DFT results

formula; space group; system; theory; calculated bandgap energy [eV]; measured
zinc-blende aluminium phosphide; -; on the lattice of GaP; GW (G0W0@PBE); 2.4; unstrained AlP (F-43m): band gap = 2.45 eV (300 K, indirect)
B1 strontia; -; +2% uniaxial strain along [001], other dimensions held; HSE06@PBE; 5.0; unstrained SrO (Fm-3m): band gap = 5.7 eV
ScCu2GaO4; P-3m1; -; GW (G0W0@PBE); 2.4; -
SiO2; P6222; -; PBEsol+D3; 5.6; SiO2 (phase not stated): band gap = 9.0 eV (300 K)
ordered RbCl0.8I0.2; P4/mmm; at 1.5 GPa; HSE06@PBE; 5.1; -
Sr2NbTiO6; P4/mmm; -; optB88-vdW; 0.0; -
TaMoN2; P4/mmm; on the lattice of TaNbN2; PBE; 0.0; -
ZrTiN2; C2/m; R-3m order; LAK; 0.0; -